With r2SCAN+D3(BJ)-ATM+SOC, we obtain for MoAl4 (I4/m) a density of electronic states g(E) within roughly 0.2 eV on either side of the Fermi level of 0.469 states/eV per atom. Calculations on Nb4Ga2GeC (P-3m1) with r2SCAN yield a density of electronic states g(E) within roughly 0.2 eV on either side of the Fermi level of 0.512 states/eV per atom. With AM05, we obtain for TiAu2 (I4/mmm) (biaxially strained by +1.5% in the (110) plane) (remark: doubtful: the smearing may have much effect on the result) a density of electronic states g(E) within roughly 0.2 eV on either side of the Fermi level of 0.710 states/eV per atom, a spin polarization near the Fermi level of 22.07 % and a highest spin magnetic moment among all atomic sites of 0.219 μB. With mBEEF, we obtain for ZrPtSe2Te2 (Cm) a density of electronic states g(E) within roughly 0.2 eV on either side of the Fermi level of 0.138 states/eV per atom.